Computed values

Task: estimate the r2SCAN+D4 result for Cd(NH3)2F2 [C2/m, monoclinic].
Answer: calculated E_gap 4.10 eV

Q: What does DFT (r2SCAN) give for BaGeN2 [C2/c, monoclinic]?
A: The density ρ is 5.31 g/cm3, the formation energy with respect to competing phases is 178 meV per atom and the cohesive energy is 4.38 eV atom⁻¹.

Q: What does DFT (r2SCAN) give for Be2Al3As3Te2 [Imm2, orthorhombic]?
A: The density ρ is 4.21 g/cm3, the formation energy with respect to competing phases is 41 meV per atom and the cohesive energy is 3.67 eV atom⁻¹.

Q: What does DFT (r2SCAN) give for ordered K0.5Na0.5AcN2H2 [Cm, monoclinic]?
A: The high-frequency dielectric constant ε_∞ (r2SCAN) is 4.33.